Calculated properties

## L12 YPt3 (1 1 1) [Pm-3m]
DFT (r2SCAN) results
surface energy: 1.7 J/m2

## wurtzite lanthanum nitride
r2SCAN+rVV10 results
lattice thermal conductivity along a at 300 K by the Boltzmann equation in r2SCAN: 22.82 W/(m K)
lattice thermal conductivity along b at 300 K by the Boltzmann equation in r2SCAN: 22.82 W/(m K)
lattice thermal conductivity along c at 300 K by the Boltzmann equation in r2SCAN: 33.22 W/(m K)
free path beyond which half of the heat is carried at 300 K by the Boltzmann equation in r2SCAN: 58.2 nm
mean lattice thermal conductivity with one isotope of each element at 300 K by the Boltzmann equation in r2SCAN: 26.29 W/(m K)
share of the heat-carrying phonons' scattering that is by four-phonon collisions at 300 K by the Boltzmann equation in r2SCAN: 4.7 %

## orthorhombic HfSe5 [Cmcm]
Boltzmann equation in the hybrid HSE06+D3 results
remark: without scattering by electrons, k-mesh untested
ratio of the best direction's lattice thermal conductivity to the worst's at 300 K by the Boltzmann equation in HSE06: 6.85
lattice thermal conductivity in its worst direction at 300 K by the Boltzmann equation in HSE06: 0.97 W/(m K)
mean lattice thermal conductivity at 300 K by the Boltzmann equation in HSE06: 3.43 W/(m K)
mean lattice thermal conductivity in HSE06 at 300 K in grains of 50 nm: 2.4 W/(m K)

## K3OI [Pm-3m]
DFT (r2SCAN) results
lattice thermal conductivity in its best direction at 300 K by the Boltzmann equation in r2SCAN: 0.86 W/(m K)